DFT results

non-crystalline InGaZnO4, O atom (bonded to 2 In, 1 Ga and 1 Zn; 3.91 Å from the defect) at an O vacancy holding one H (charge +1; as H on metal; the missing O was bonded to 1 In, 1 Ga and 1 Zn; nearest metals In at 1.9 Å, Ga at 2.3 Å, Zn at 2.4 Å, In at 2.8 Å and In at 3.4 Å) by HSE06 on r2SCAN geometries (remark: such values missed their lab check; a learned potential made the glass) → ¹⁷O quadrupolar coupling constant C_Q 2.88 MHz